At the r²SCAN level, ordered MnNiGe0.5Si0.5 in Pmc21 shows an energy of antiparallel relative to parallel spins with identical cell and atomic positions of 44.7 meV per magnetic atom, a shift in FM stabilisation energy relative to antiparallel order for each 1% of volume expansion of -3.14 meV per magnetic atom, a (V_↑↑ − V_↑↓)/V_↑↓ of -0.77 % and a ratio of local moment magnitudes in the ferromagnetic state to those in the antiferromagnetic state of 0.97.